First-principles data

At the DFT (PBEsol) level, NiPt₂Ti₃ (#11) shows a frequency of the lowest Γ-point optical mode (negative values denote imaginary frequencies) of 58.16 cm⁻¹.
At the HSE06 hybrid DFT level, AlPS₂Se₂ (#1) shows a frequency of the lowest Γ-point optical mode (negative values denote imaginary frequencies) of 72.58 cm⁻¹.